Calculated properties

r²SCAN gives tetragonal Be$_2$SiO$_4$ [I$\bar{4}$2d, #122] a STH binding energy of 0.85 eV and an energy of the self-trapped hole level above the valence band maximum of 2.26 eV.
r2SCAN+rVV10 gives Si24O47 [P2] a calculated bandgap of 5.41 eV.
r²SCAN predicts that monoclinic TiAs$_2$O$_7$ [P2$_1$/c, #14] has an E$_{form}$ of -1.89 eV/atom.
r²SCAN predicts that cubic CuCd$_{26}$Se$_{26}$Br [F$\bar{4}$3m, #216] has a net spin moment of 0.00 Bohr magnetons per atom.